compound & space group & case & method & remark & result & lab value \\
\hline
ZrCoZnIn & F-43m & neutral Zn-on-Zr antisite, 32-atom cell & r²SCAN+rVV10 & - & electronic density of states near the Fermi level (within about 0.4 eV) 0.516 states/eV per atom; spin polarization around the Fermi energy -43.50 %; total spin moment ms of the cell 8.169 Bohr magnetons; largest single-site spin moment (m_max) 1.504 Bohr magnetons & - \\
Ir4Cu(101) surface & No. 87 & thickness t = 9.6 Å & HSE06 & - & calculated bandgap energy 0.0 eV & - \\
ZnSe & No. 136 & Sb substituting for Se, 1-in-16 replacement & HSE06 & - & calculated largest Eg near the Fermi energy 1.782 eV; calculated highest occupied to lowest unoccupied eigenvalue gap 0.000 eV & undoped ZnSe (F-43m): band gap = 2.71 eV (direct) \\
Y5Rh2Au & No. 69 & Cd substituting for Au, 1-in-4 replacement & r²SCAN+SOC & - & electronic density of states near the Fermi level (within about 0.4 eV) 0.824 states/eV per atom & - \\
CdHgZn2S4 & No. 8 & - & HSE06 & - & calculated bandgap energy 1.8 eV & - \\
CaNiRuGe2 & No. 119 & - & HSE06 & - & calculated bandgap energy 0.0 eV & - \\
Zn2PAt(110) surface & No. 122 & thickness t = 4.2 Å & PBEsol & - & γ_surf 0.4 J m⁻² & - \\
Sc3Cu2Zn & No. 164 & neutral vacant Cu site (site 3 of 3), simulation box of 36 atoms & r2SCAN & - & electronic density of states near the Fermi level (within about 0.4 eV) 0.770 states/eV per atom & - \\
RbK3Cd2Sn2 & No. 6 & neutral antisite Cd on the K sublattice (site 2 of 3), simulation box of 32 atoms & HSE06 & - & calculated highest occupied to lowest unoccupied eigenvalue gap 0.000 eV & - \\
Rb11SrK4Zn8Ge8 & No. 8 & - & MS0 & doubtful & largest single-site spin moment (m_max) 0.011 Bohr magnetons & - \\
HfZr2S6 & - & Ta substituting for Hf in a sheet, 1-in-4 replacement & HSE06 & doubtful: the k-mesh, or the interpolation on it, may be too coarse & total spin moment ms of the cell 1 Bohr magnetons; largest single-site spin moment (m_max) 0.288 Bohr magnetons & - \\
Au3Sn2Sb2 & C2/m & (110) surface, 8.1 Å film & PBEsol & - & electronic density of states near the Fermi level (within about 0.2 eV) 0.439 states/eV per atom & - \\